{"formula": "Cl6PbTi", "sg": "R3, no. 146", "case": "+3% biaxial (0001) strain at constant perpendicular cell length", "xc": "rev-vdW-DF2", "average distance from each atom to its closest neighbor [angstrom]": 2.423, "minimum first-shell coordination distance d_min of Cl [angstrom]": 2.334, "first-shell Cl bond distance (max.) [angstrom]": 2.398}
{"formula": "wurtzite-derived N2SiZn", "case": "uniaxial strain ∥ [001]: -3%", "xc": "PBE+D3", "average electron effective mass [m0]": 0.35}
{"formula": "AsB2GaSb2", "sg": "Imm2, no. 44", "xc": "DFT (PBEsol)", "reciprocal of the direction-averaged inverse hole effective mass [m0]": 0.163}
{"formula": "InLiO2", "sg": "I4_1/amd, no. 141", "case": "(001)-plane biaxial strain: -1.2%", "xc": "DFT (PBE)", "static dielectric constant": 22.4}